Simulation summary

Zr3B4 (Immm), on the lattice of Nb3B4 / PBEsol (remark: without LO-TO splitting) / highest optical phonon frequency at Γ 851 cm⁻¹
K2Li2HfSe4 (C2/m) / r²SCAN / minimum optical phonon frequency ω_min at the Γ point (imaginary modes negative) 56.71 cm⁻¹
Rb2AuCl (R-3m) / SG4 / hole conductivity effective mass (directional harmonic mean) 2.729 m_0
NiCu (Pm-3m) / OFR2 / calculated band gap 0.00 eV
Sn7Ge3PbSi (P3m1) / r²SCAN / atomic volume 31.2 Å³/atom
AgIrS2 (P-3m1) / PBEsol (remark: doubtful) / hole conductivity effective mass (directional harmonic mean) 0.332 m_0
lithium orthoniobate (I-42m) / r²SCAN (remark: without LO-TO splitting) / highest optical phonon frequency at Γ 815 cm⁻¹
K2CaCl4 (C2/m), -1% biaxial strain in the (010) plane / PBEsol (remark: without LO-TO splitting) / highest optical phonon frequency at Γ 259 cm⁻¹
B4AlSb3As2 (Imm2) / HSE06 / density of states N(E) averaged over approximately EF ± 0.2 eV 0.040 states/eV per atom
HfTi2Cr (Immm) / MS0 / atomic volume 16.7 Å³/atom
ordered CaCuSb0.5As0.5 (Imma) / r²SCAN / density of states N(E) averaged over approximately EF ± 0.4 eV 0.094 states/eV per atom / maximum zone-centre vibrational frequency of the computational cell 223.3 cm⁻¹ / CaCuAs–CaCuSb mixing energy (P4/nmm endmembers as reference) 12.49 meV/atom
Rb2NaIrO6 (Fm-3m) / LDA (remark: doubtful: the gap is so narrow that the bands may be inverted) / hole conductivity effective mass (directional harmonic mean) 2.613 m_0
niobium diphosphide (C2/m), +1% biaxial strain in the (001) plane / r²SCAN / strain energy per atom 3.062 meV/atom / average in-plane normal stress (+ tensile, − compressive) 3.022 GPa
TiMoSi (P4/nmm) / PBEsol / minimum optical phonon frequency ω_min at the Γ point (imaginary modes negative) 144.5 cm⁻¹
TaC2 (P6/mmm), on the lattice of TaB2 / PBEsol / calculated band gap 0.00 eV
Sc2Zn (Cmcm) / PET-OMat-S (machine-learned potential) / compression modulus 64 GPa
NbZr2CN2 (I4mm), on the lattice of HfZr2CN2 / PBEsol / ρ0 × λ (∥ c) 22.61 10⁻¹⁶ Ω m²
ordered In0.25Ga0.25Al0.5N (C2/m), at 2.5 GPa / evGW@r2SCAN / calculated band gap 3.74 eV
Ti2MoS5Se (Cm) / HSE06+D3(BJ) / atomic volume 17.7 Å³/atom
Pt2CuGa (Cmmm) / PBEsol / density of states N(E) averaged over approximately EF ± 0.2 eV 0.306 states/eV per atom / mean carrier speed at the Fermi energy 7.562 10⁵ m/s / Hill shear modulus 71.60 GPa / Hill-averaged Young's modulus 193.6 GPa / unscreened plasma energy averaged over polarisation directions 6.081 eV / orientationally averaged ρλ figure of merit 10.71 10⁻¹⁶ Ω m²
ordered In0.4Ga0.2Al0.4P (I-4m2) / r²SCAN / hole conductivity effective mass (directional harmonic mean) 0.279 m_0 / Hill shear modulus 44.58 GPa / Hill-averaged Young's modulus 112.8 GPa / C11 149.2 GPa / C12 31.62 GPa
ordered Sc0.75Al0.25N (R-3m) / HSE06 / calculated band gap 1.24 eV
CaMg2AsP (P3m1), 1 + 1 superlattice / PBEsol / average electron effective mass 0.38 m_0
ordered InP0.5As0.375Sb0.125 (P3m1) / r2SCAN-L / atomic volume 28.1 Å³/atom